Computed values

Q: What does CCSD(T) with measured sublimation enthalpies and rev-vdW-DF2's formation energy of the solid give for the reaction 1/2 [ScCl3]2(g) + 5/4 SiH3Cl(g) → ScSi(s) + 1/4 SiHCl3(g) + 7/2 HCl(g)?
A: The reaction enthalpy at 298 K is 3.72 eV.